Computed values

tetragonal Ru2Al3 (I4/mmm), +2.25% shear strain between [100] and [001] / HSE06 / lowest optical phonon at the zone centre (negative if imaginary) 148.2 cm⁻¹